formula, case, functional, remark, mean H-O ICOHP (added H bonded to 1 O) [eV], mean H-O bond order ICOBI (added H bonded to 1 O)
"α-quartz SiO2(0001) with 9.7 F per nm², after adsorbing 2.8 HF per nm²", 1.44 nm² cell, r2SCAN+rVV10, "a rebuilt layer, which a real surface needn't reach; from a provisional projection", -9.26, 0.77
previously adsorbate-free (111) face of Cu2O loaded with 9.7 HBr per square nanometer, 1.24 nm² cell, r2SCAN+rVV10, "a rebuilt layer, which a real surface needn't reach; from a provisional projection", -8.67, 0.70